Computed values

cubic Cs3TaS4 (cesium tantalum sulfide) [#217] by PET-OMat-S (machine-learned potential) => heat of formation -1.28 eV atom⁻¹
trigonal PdZnSb2 (palladium zinc antimonide) [#164] by SevenNet-l3i5 (machine-learned potential) => compression modulus 72 GPa
RbMg4Sb3 [P4/mmm], at 2 GPa by WC => computed band-gap energy 0.54 eV
orthorhombic In4AsSb3 [#25], (001) biaxial strain, ε = +2% by DFT-PBEsol (remark: doubtful: differences from other cells or methods may come from unequal k-meshes, smearings or other settings; without LO-TO splitting) => top zone-centre optical mode 196 cm-1